hybrid DFT (HSE06) predicts that Rb4BiSnI3 in R3m has a calculated min. direct gap of 0.62 eV.